Simulation summary

Q: What does r²SCAN+rVV10//rev-vdW-DF2 give for the reaction Sc(MeCp)3* → Sc(MeCp)2* + (MeCp)* on Al/Sc-terminated Al3Sc(111) precovered with 10.3 Sc per nm² (2.03 nm² cell) (remark: the same calculation in rev-vdW-DF2 missed its lab check on clean surfaces' barriers; a lower path, on which other bonds change too, may exist; no saddle, as the path falls straight to the products; a reactant or product has no intact minimum)?
A: The E_max(proposed path) − E(gas-phase reactant) is -4.34 eV.